{"compound": "[Ni(C2H4NO2)(OH)(H2O)3] (solvent: water)", "system": "octahedral, triplet, ligand bound by 1 amine N and 1 carboxyl O; ligand, in any protonation state: glycinate", "method": "ωB97M-V/SMD//B3LYP-D4 with no outer waters", "Wiberg bond order between nickel and the coordinated carboxyl oxygen": 0.18, "WBI of the Ni–N bond to the ligand's amino group": 0.23, "Wiberg index for the nickel–hydroxide bond": 0.25, "lowest Wiberg index between nickel and an aqua ligand": 0.12, "maximum Ni–OH₂ Wiberg bond index": 0.14}
{"compound": "bilayer of α-In2Se3-type Ga2S3 (fourfold side up) on α-In2Se3-type Ga2S3 (fourfold side down) sliding from AbBcA BcAaB to AbBcA CaBbC stacking", "system": "sites labeled bottom to top, uppercase for anions and lowercase for cations", "method": "rev-vdW-DF2", "remark": "not checked against measurements", "lattice constant (fixed at the monolayer value) [Å]": 3.616}
{"compound": "c-In2O3", "system": "point defect P_{In}, C2 site of the In sublattice, net charge +2, 1x10^20 defects per cm^3, ignoring scattering by free electrons and holes", "method": "HSE06 (partly with r2SCAN force constants) + T-matrix and Boltzmann transport", "remark": "the same calculation in r2SCAN missed its lab check on dopants that give free carriers; the defect's scattering is probably a little low", "phonon thermal conductivity at 200 K [W m-1 K-1]": 11.3, "phonon thermal conductivity at 400 K [W m-1 K-1]": 6.49, "phonon thermal conductivity at 600 K [W m-1 K-1]": 4.85}
{"compound": "amorphous InGaZnO4 of low density (5.24 g/cm³)", "system": "Ga atom (bonded to 4 O at 1.84 to 1.86 Å), defect-free, quenched sample 6", "method": "r2SCAN with semicore states", "remark": "such values missed their lab check; a learned potential made the glass", "quadrupole interaction constant C_Q of the ⁷¹Ga nucleus [MHz]": 11.4}